First-principles data

1. lanthanum bismuth antimonide La8Bi3Sb3 (C2): r²SCAN formation energy -1.23 eV atom⁻¹
2. intermetallic PtAu3Ga2 (Cmc2_1): r²SCAN formation energy -0.26 eV atom⁻¹
3. neodymium copper sulfide NdCuS2 (P2_1/c): r2SCAN+rVV10 formation energy -1.64 eV atom⁻¹
4. zirconium oxide Zr2O (P-31m): r2SCAN+rVV10 formation energy -2.04 eV atom⁻¹
5. barium copper hafnium sulfide Ba2Cu2HfS5 (C2/m): r2SCAN+rVV10 formation energy -1.69 eV atom⁻¹
6. intermetallic MnNi4Ga3 (P4/mmm): r²SCAN formation energy -0.36 eV atom⁻¹
7. gold iodide AuI3 (P2_1/c): r2SCAN+rVV10 formation energy -0.05 eV atom⁻¹
8. platinum indium antimonide Pt2InSb (P-6m2): r2SCAN+rVV10 formation energy -0.56 eV atom⁻¹
9. orthorhombic-I ZrO2: r²SCAN formation energy -3.73 eV atom⁻¹ [lab value: ZrO2 (baddeleyite, P21/c): formation enthalpy -258.2 kcal/mol]
10. gold mercury arsenide AuHg8As15 (Cm): r2SCAN+rVV10 formation energy 0.07 eV atom⁻¹
11. cerium rhodium boride CeRh3B2 (P6/mmm): r²SCAN formation energy -0.76 eV atom⁻¹
12. potassium sodium copper oxide KNa2CuO2 (I4mm), nonmagnetic calculation: r²SCAN formation energy -1.23 eV atom⁻¹
13. CeCr2B6 (Immm): r²SCAN formation energy -0.58 eV atom⁻¹
14. ordered CeSe0.5S0.5 (P4/mmm): r²SCAN formation energy -2.23 eV atom⁻¹
15. titanium rhenium boride Ti11ReB24 (R-3m): r²SCAN formation energy -1.02 eV atom⁻¹
16. In4SbTe3 (I4/mmm): r2SCAN+rVV10 formation energy -0.34 eV atom⁻¹